First-principles data

- aqueous cleavage of the Si-B bond of Si(OH)3-BH3⁻ (a cluster model of boron-doped silicon) by water, pure water, 3 explicit water molecules added, direct reaction, no adduct formed: ωB97M-V/C-PCM//B3LYP-D4 (remark: this method missed its lab check; the change with temperature is unreliable) log₁₀(k_TST/s⁻¹) per bond (pure H₂O, 80 °C) -8.9, log₁₀(k_TST/s⁻¹) per bond (pure H₂O, 160 °C) -6.6
- breaking of the Si–O bond in the SiO₂ model compound Si(OH)₂F-OSiH₃ by ethanoic acid under aqueous conditions, associative attack at 1 molar etchant, with 3 more water molecules included explicitly: r2SCAN-D4/SMD//B3LYP-D4 (remark: this method missed its lab check; the change with temperature is unreliable) lg(k/s⁻¹) per bond from Eyring theory at 80 °C and c(etchant) = 1 mol/L 0.4
- the aqueous cleavage of the Hf-O bond of Hf(OH)3-OHf(OH)3 (a cluster model of HfO2) by HCl, 3 further explicit waters, etchant at 1 mol/L, its parts already together, a path on which the metal first binds the new group: ωB97M-V/C-PCM//B3LYP-D4 (remark: this method missed its lab check; the change with temperature is unreliable; the metal has fewer neighbors than in many solids, so may react far more easily than its film; the metal may hold too few waters; ωB97M-V's barriers on metals are below measured ones; forms with a further bridge, which can be much lower, were left out) common logarithm of the transition-state theory (TST) rate per bond per second with 1 molar pre-associated etchant at 80 °C 3.6
- aqueous reaction in which HO₂⁻ oxidizes the silicon–silicon bond of SiH(OH)-Si on an edge of the hydrogen-capped ten-silicon cage representing the silicon (100) face, 3 extra explicit H2O, [etchant] = 1 M, multistep oxidation pathway: ωB97M-V/C-PCM//B3LYP-D4 (remark: this method missed its lab check; the change with temperature is unreliable) lg(k/s⁻¹) per bond from Eyring theory at 80 °C and c(etchant) = 1 mol/L 7.4
- SiH₂(OH)-Ge(SiH₃)₃ + CH3C(O)OOH reaction in water (Si-Ge bond oxidation, cluster model of SiGe), 3 extra explicit H2O, [etchant] = 1 M, multistep oxidation pathway: LC-ωPBE-D3(BJ)/SMD//B3LYP-D4 (remark: this method missed its lab check; the change with temperature is unreliable; ωB97M-V's barriers for Ge and SiGe are far above those from measured etch rates) lg(k/s⁻¹) per bond from Eyring theory at 80 °C and c(etchant) = 1 mol/L -2.4
- aqueous cleavage of the Hf-N bond of Hf(NH2)3-NHHf(NH2)3 (a cluster model of a nitrogen-rich nitride of Hf) by HF with H3O⁺, via initial addition of the incoming ligand to the metal, 1 M etchant as a preformed complex, 3 added explicit waters: LC-ωPBE-D3(BJ)/SMD//B3LYP-D4 (remark: this method missed its lab check; the change with temperature is unreliable; the metal has fewer neighbors than in many solids, so may react far more easily than its film; the metal may hold too few waters; ωB97M-V's barriers on metals are below measured ones; forms with a further bridge, which can be much lower, were left out) common logarithm of the transition-state theory (TST) rate per bond per second with 1 molar pre-associated etchant at 80 °C 6.0
- aqueous cleavage of the Si-H bond of Si-H at a corner of a ten-atom cage cut from silicon and capped with H, as on a (111) face (a cluster model of silicon) by water, 3 additional explicit water molecules, pure water, associative mechanism: ωB97M-V/C-PCM//B3LYP-D4 (remark: this method missed its lab check; the change with temperature is unreliable) log₁₀(k_TST/s⁻¹) per bond (pure H₂O, 80 °C) -11.9, log₁₀(k_TST/s⁻¹) per bond (pure H₂O, 160 °C) -9.0
- Ga-O bond breaking by HF(aq) in Ga₂O₃ modeled as a GaF₂(H₂O)-OGa(OH)₂(H₂O) cluster, 3 additional explicit water molecules, 1 M etchant, pathway in which the metal first binds the incoming group: PBE0-D3(BJ)/SMD//B3LYP-D4 (remark: this method missed its lab check; the change with temperature is unreliable; the metal has fewer neighbors than in many solids, so may react far more easily than its film; the metal may hold too few waters; ωB97M-V's barriers on metals are below measured ones; forms with a further bridge, which can be much lower, were left out) lg(k/s⁻¹) per bond from Eyring theory at 80 °C and c(etchant) = 1 mol/L 9.3
- Si-O scission by F⁻ (aqueous, HSQ cluster model SiH(OH)₂-OSiH₃), associative attack at 1 molar etchant, with 3 more water molecules included explicitly: r2SCAN-D4/SMD//B3LYP-D4 (remark: this method missed its lab check; the change with temperature is unreliable) lg(k/s⁻¹) per bond from Eyring theory at 80 °C and c(etchant) = 1 mol/L 4.9
- reaction of HF(aq) with the low-k SiOCH model cluster Si(CH₃)(OH)₂-OSi(OH)₃ that cleaves the Si–O bond, associative attack at 1 molar etchant, with 3 more water molecules included explicitly: PBE0-D3(BJ)/SMD//B3LYP-D4 (remark: this method missed its lab check; the change with temperature is unreliable) lg(k/s⁻¹) per bond from Eyring theory at 80 °C and c(etchant) = 1 mol/L 0.5
- the aqueous cleavage of the In-N bond of In(OH)F(H2O)-NHIn(OH)2(H2O) (a cluster model of InN) by HF2⁻, 3 further explicit waters, etchant at 1 mol/L, a path on which the metal first binds the new group: r2SCAN-D4/SMD//B3LYP-D4 (remark: this method missed its lab check; the change with temperature is unreliable; the metal has fewer neighbors than in many solids, so may react far more easily than its film; the metal may hold too few waters; ωB97M-V's barriers on metals are below measured ones; forms with a further bridge, which can be much lower, were left out) lg(k/s⁻¹) per bond from Eyring theory at 80 °C and c(etchant) = 1 mol/L 2.4
- the aqueous cleavage of the Ge-Si bond of GeH2(SiH3)-SiH3 (a cluster model of SiGe) by HF with HCl, 3 further explicit waters, etchant at 1 mol/L, its parts already together, direct path with no adduct: LC-ωPBE-D3(BJ)/SMD//B3LYP-D4 (remark: this method missed its lab check; the change with temperature is unreliable; ωB97M-V's barriers for Ge and SiGe are far above those from measured etch rates) common logarithm of the transition-state theory (TST) rate per bond per second with 1 molar pre-associated etchant at 80 °C -14.7
- HF-mediated Si–O bond hydrolysis in SiF₃–OSiH₃ (SiO₂ cluster model) in water, associative attack at 1 molar etchant, with 3 more water molecules included explicitly: PBE0-D3(BJ)/SMD//B3LYP-D4 (remark: this method missed its lab check; the change with temperature is unreliable) lg(k/s⁻¹) per bond from Eyring theory at 80 °C and c(etchant) = 1 mol/L 4.5
- the aqueous cleavage of the Si-Si bond of SiH-Si under the dimer of a nine-atom cage cut from Si(100) and capped with H (a cluster model of silicon) by water, 3 further explicit waters, in pure water, direct path with no adduct: PBE0-D3(BJ)/SMD//B3LYP-D4 (remark: this method missed its lab check; the change with temperature is unreliable) log₁₀(k_TST/s⁻¹) per bond (pure H₂O, 80 °C) -7.4, log₁₀(k_TST/s⁻¹) per bond (pure H₂O, 160 °C) -5.2
- aqueous H₂O₂ oxidation of the Ge–H bond in the SiGe model cluster Ge(SiH₃)(OH)₂–H, single-step oxidation in 1 M etchant, 3 extra water molecules treated explicitly: r2SCAN-D4/SMD//B3LYP-D4 (remark: this method missed its lab check; the change with temperature is unreliable; B3LYP-D4 and ωB97M-V disagree, so the saddle may be misplaced; ωB97M-V's barriers for Ge and SiGe are far above those from measured etch rates) lg(k/s⁻¹) per bond from Eyring theory at 80 °C and c(etchant) = 1 mol/L -0.4
- the aqueous cleavage of the Si-O bond of Si(OSiH3)3-OH (a cluster model of SiO2) by HF, 3 further explicit waters, etchant at 1 mol/L, associative path: ωB97M-V/C-PCM//B3LYP-D4 (remark: this method missed its lab check; the change with temperature is unreliable) lg(k/s⁻¹) per bond from Eyring theory at 80 °C and c(etchant) = 1 mol/L 1.2